First-principles data

Task: estimate the r2SCAN+rVV10 result for Ga4SbP3 (Pmn21).
Answer: bulk elastic modulus 79 GPa

Task: estimate the r2SCAN meta-GGA result for the (331) facet of Mg2PtGa intermetallic (F-43m).
Answer: surface energy per unit area 0.70 J/m2

Q: What does HSE06 hybrid DFT give for the calcium magnesium chromium nitride Ca2MgCrN4 (I-4)?
A: The calculated minimum direct band gap is 2.37 eV.

Q: What does r2SCAN+U, Reuss's bound at 300 K give for MgNiSiO4 (Imma)?
A: The Reuss bound on the bulk modulus at T = 300 K calculated with r²SCAN+U is 199.3 GPa.